{"formula": "orthorhombic C₄H₈O₈V", "sg": "Aea2", "xc": "hybrid DFT (HSE06)", "computed Eg (direct) [eV]": 4.46}
{"formula": "tetragonal barium lanthanum ruthenium germanide (BaLaRu₂Ge₂)", "sg": "P4mm", "xc": "DFT (r2SCAN)", "stiffness matrix element C11 [GPa]": 142, "stiffness matrix element C12 [GPa]": 52.8, "stiffness matrix element C13 [GPa]": 20.9, "stiffness matrix element C33 [GPa]": 29.6, "stiffness matrix element C44 [GPa]": 15.4, "stiffness matrix element C66 [GPa]": 69.6}
{"formula": "tetragonal Sr-Cd-Ga compound SrCdGa₃", "sg": "I-4m2", "xc": "DFT (r2SCAN)", "V/N [A^3/atom]": 22.1}
{"formula": "tetragonal lithium magnesium oxide (Li₆MgO₄)", "sg": "P4₂/nmc", "xc": "DFT (r2SCAN)", "energy separation ΔE to the next valence band [eV]": 0.00}
{"formula": "monoclinic CaNiAs₂O₇", "sg": "P2₁/c", "xc": "r2SCAN+U", "average Bader charge of Ca [e]": 1.67, "average Bader charge of Ni [e]": 1.41, "average Bader charge of As [e]": 2.84, "average Bader charge of O [e]": -1.25}
{"formula": "tetragonal strontium rhodium germanide (SrRhGe)", "sg": "P4/nmm", "xc": "r2SCAN+rVV10", "unscreened Drude plasma energy [eV]": 3.44, "lowest of the three principal unscreened plasma energies [eV]": 3.18, "lowest volume plasmon energy Ep [eV]": 10.24, "Q_LSP (−ε′/ε″) at 633 nm": 0.28, "solar absorptance of an opaque sample [%]": 51, "T_vis of a 10 nm film [%]": 42}
{"formula": "monoclinic titanium cobalt nickel phosphide (Ti₄CoNiP₂)", "sg": "Pm", "xc": "DFT (r2SCAN)", "⟨V_Bader⟩(Ti) [Å^3]": 10.2, "⟨V_Bader⟩(Co) [Å^3]": 16.2, "⟨V_Bader⟩(Ni) [Å^3]": 16.2, "⟨V_Bader⟩(P) [Å^3]": 18.8}
{"formula": "tetragonal Y-Sc-In compound YScIn₂", "sg": "P4/mmm", "xc": "DFT (r2SCAN)", "L* (CIELAB colour)": 76, "color coordinate a*": -2, "yellowness (b*)": -1, "C* (CIELAB color)": 2}